First-principles data

We ran r2SCAN+D3(BJ)+SOC on Ta$_7$NbN$_8$ (tantalum niobium nitride) [P-6m2, hexagonal] and found that its average DOS within approximately ±0.4 eV of the Fermi level is 0.158 states/eV per atom and its enthalpy of mixing ΔH$_{mix}$ from the P63/mmc end members NbN and TaN is -1.913 meV per atom.

We ran v2-sregTM on a neutral Ti vacancy in HfTiMoCo [F-43m] (32-atom cell) and found that its average DOS within approximately ±0.4 eV of the Fermi level is 0.978 states/eV per atom, its spin polarization near the Fermi level is -7.74 %, its total spin magnetic moment of the cell is 2.698 μB and its highest spin moment of any atom is 0.550 μB.